First-principles data

formula & symmetry & case & theory & remark & result \\
\hline
ordered Mg$_{0.5}$Cd$_{0.5}$S & #160 & - & r²SCAN & - & nearest neighbours (Mg–S) 2.45 Å; nearest neighbours (Cd–S) 2.53 Å \\
CaSnO$_{2}$S & #99 & - & r²SCAN & - & strongest infrared line 334 cm-1; strongest infrared line's intensity 1177 km/mol; total infrared intensity 3317 km/mol; highest polar longitudinal frequency 680 cm-1 \\
C2H6Ag2N12 & C2/c & - & HSE06+SOC & The electrons are so heavy that they may hop rather than move in bands, which the calculation assumes & undoped Seebeck coefficient with scattering by density of states (900 K) 922 μV/K \\
CuAl$_{2}$Cr$_{3}$Se$_{8}$ & #160 & at T = 300 K & r²SCAN & - & lattice thermal conductivity (a) 8.7 W/(m K); lattice thermal conductivity (b) 8.7 W/(m K); lattice thermal conductivity (c) 8.5 W/(m K) \\